Computed values

| compound | symmetry | system | theory | result | measured |
|---|---|---|---|---|---|
| ZrS<sub>2</sub> | P-3m1 | neutral S vacancy, -4.5% biaxial (0001) strain, 27-atom supercell, S-rich conditions | PBE+D3(BJ) | formation enthalpy 3.19 eV | - |
| wurtzite GaN | - | substitutional Fe impurity at the Ga site, 1-in-24 replacement | r2SCAN meta-GGA | theoretical largest E<sub>g</sub> near the Fermi energy 1.940 eV; theoretical occupied-unoccupied gap 1.940 eV | undoped GaN (2H, P63mc): band gap 3.39 eV (direct) |